DFT results

When the band of the antisymmetric Si-O stretch of O bonded to two Si (mixed with the rock of CH3 bonded to N; one mode per cell) at the reacting site after the step O-H* + SiMe2(NMe2)2 → O-SiMe(NMe2)2* + CH4 on hydroxylated α-cristobalite SiO₂(101) (single silanols, 4.9 OH/nm²) (1.6 nm² cell) is calculated with r2SCAN+rVV10 (remark: not checked against measurements; the product may have lower forms), the I_IR per cell (E ⊥ surface) is 240 km/mol. When gaseous Ru(EtCp)2 (name: bis(ethylcyclopentadienyl)ruthenium) is calculated with binary-encounter-Bethe (BEB) theory on Hartree-Fock orbitals with an ωB97M-V threshold (remark: not checked against measurements; Hartree-Fock's electronic state may differ from DFT's), the maximum total ionisation cross section by electron impact is 37.7 Å² and the electron impact energy at maximum σ_ion is 74 eV. When gaseous SeHEt (name: ethylhydridoselenium) is calculated with binary-encounter-Bethe (BEB) theory on Hartree-Fock orbitals with an ωB97M-V threshold (remark: not checked against measurements), the total cross section for ionization by electron impact at 70 eV is 10.2 Å², the total cross section for ionization by electron impact at 100 eV is 9.66 Å², the total cross section for ionization by electron impact at 200 eV is 7.36 Å², the total cross section for ionization by electron impact at 500 eV is 4.19 Å² and the total cross section for ionization by electron impact at 1000 eV is 2.50 Å². We ran r2SCAN+rVV10//rev-vdW-DF2 on the surface reaction (CH₃)₂NNH₂* + O* ⟶ CH₃N(CH₂)NH₂* + OH* on the Ru(0001) slab (remark: the same calculation in rev-vdW-DF2 missed its lab check) and found that its reaction barrier referenced to the separately adsorbed reactants is 1.40 eV. When an In atom (bonded to 6 O; 3.58 Å from the defect) at interstitial H (charge -1; as H on metal; nearest metals Zn at 1.5 Å, Ga at 2.1 Å, In at 2.6 Å, In at 3.2 Å and Ga at 3.5 Å) in In-Ga-Zn oxide (amorphous, 2:1:1 metal atomic ratio) is calculated with r2SCAN meta-GGA (remark: not checked against measurements; a learned potential made the glass; usually not the lowest form at this charge; without the cell's charged background, about 0.2 eV higher per unit of positive charge; with the core hole its sign may differ), the In 1s binding energy shift in the initial-state approximation, relative to the In mean in the pristine film is -0.17 eV and the In 1s BE shift (initial state only, same atom, defective minus pristine) is 0.10 eV. We ran B3LYP-D4/C-PCM on the first intermediate in the aqueous cleavage of the Si-O bond of Si(NH2)(OH)2-OSiH3 (a cluster model of silicon oxynitride) by acid hydrolysis with H3O⁺ (3 further explicit waters, etchant at 1 mol/L, associative path; at this point: adduct) and found that its Si–O(leaving group) distance is 1.640 Å. When a substitutional chlorine impurity (Cl_O) in an amorphous oxide of Ga and Zn in the atomic ratio 2:1 (at an O site originally bonded to Ga at 1.84 Å, Ga at 1.88 Å, Zn at 1.96 Å, Fermi level at the conduction band minimum, against ½Cl2 and ½O2) is calculated with HSE06 (relaxed in HSE06) (remark: a learned potential made the glass; not checked against measurements; one site in one model), the formation energy in charge state +1 is 2.43 eV. When an aluminum dopant on an indium site in bixbyite indium oxide (space group Ia3̄) (on the 8a site with 6 O neighbours at a mean 2.18 Å) is calculated with HSE06 hybrid DFT (remark: the carriers may be the host's own; a charge may not be stable), the most positive stable charge is 2 e. We ran PBE0-D3(BJ)//ωB97X-D3(BJ) on the gas-phase dissociative electron attachment e⁻ + TiCpMe3 → TiMe3⁻ + Cp (remark: not checked against measurements; a ground state's spin is unsure) and found that its 0 K thermochemical threshold energy is 3.18 eV. When W on Zr's site in rock-salt ZrN (space group Fm-3m) is calculated with RPBE (remark: not checked against measurements), the trace of the relaxation volume tensor is -4.5 Å3, the rate of change of formation energy with (001) in-plane biaxial tensile strain is 103 meV/% and the slope of defect formation energy vs. axial tensile strain, uniaxial stress in the [100] direction is 43 meV/%. When a vacuum-separated Hf₀.₅Zr₀.₅O₂ (001) slab containing 6 cation planes and constructed from the tetragonal structure (space group P42/nmc) (indexed on a 3.6 × 3.6 × 5.2 Å cell, Hf and Zr in alternate planes, at -3% biaxial strain, bare) is calculated with one-shot HSE06 on r2SCAN+rVV10 orbitals and geometries (remark: not checked against measurements), the surface energy (mean of both faces, relative to the equally strained crystal) is 1.21 J/m², the excess energy over the strain-free bulk monoclinic polymorph (P21/c) is 540.7 meV per cation and the relative energy of the identically strained bulk counterpart (unstrained monoclinic P21/c bulk taken as zero) is 238.0 meV per cation. When an O atom (bonded to 3 Ga at 1.85 to 1.91 Å) (the higher in coupling of 2 such) in amorphous Ga2O3 (defect-free, quenched sample 1) is calculated with HSE06 on r2SCAN geometries (remark: such values missed their lab check; a learned potential made the glass), the ¹⁷O NMR quadrupolar coupling parameter C_Q is 6.02 MHz.